DFT results

We ran CHGNet 0.3.0 (machine-learned potential) on Ba₃O₆RuSb₂ (P3̄m1, No. 164) and found that its lowest optical phonon frequency at Γ (imaginary shown as negative) is -131.2 cm⁻¹. When O₁₅Pb₅Sb₃Ta (P3m1, No. 156) is calculated with MACE-MPA-0 (machine-learned potential), the lowest optical phonon frequency at Γ (imaginary shown as negative) is -91.83 cm⁻¹. We ran SevenNet-0 (machine-learned potential) on BIn₂NSc₆ (P4/mmm, No. 123) and found that its lowest optical phonon frequency at Γ (imaginary shown as negative) is 54.92 cm⁻¹. When BiMoN₃ (Ama2, No. 40) is calculated with PET-OMAD-S (machine-learned potential), the lowest optical phonon frequency at Γ (imaginary shown as negative) is 36.01 cm⁻¹. When AlFe₂ (P3̄m1, No. 164) is calculated with LDA, the lowest optical phonon frequency at Γ (imaginary shown as negative) is 203.1 cm⁻¹. When Cs2N3Br (P4/mbm) is calculated with SevenNet-0 (machine-learned potential), the lowest optical phonon frequency at Γ (imaginary shown as negative) is 32.05 cm⁻¹. We ran MACE-MPA-0 (machine-learned potential) on V5Al4 (I4/mmm) and found that its lowest optical phonon frequency at Γ (imaginary shown as negative) is 115.8 cm⁻¹. When AgCu₂Pd (P4/mmm, No. 123) is calculated with PET-OMat-S (machine-learned potential), the lowest optical phonon frequency at Γ (imaginary shown as negative) is 104.6 cm⁻¹. We ran PBEsol on Au₂Ga₂Pd₃ (C2/m, No. 12) and found that its lowest optical phonon frequency at Γ (imaginary shown as negative) is 66.09 cm⁻¹. We ran r2SCAN+D3(BJ) on C4H6Cl10Si4 (P-1) (at 8 GPa) and found that its lowest optical phonon frequency at Γ (imaginary shown as negative) is 90.01 cm⁻¹. We ran rigid-ion Morse (force field) on tetragonal CaTiO3 (I4/mcm) (+0.75% uniaxial strain along [110]) and found that its lowest optical phonon frequency at Γ (imaginary shown as negative) is -96.93 cm⁻¹. We ran PBEsol on YScSe (P4/nmm) and found that its lowest optical phonon frequency at Γ (imaginary shown as negative) is 110.0 cm⁻¹.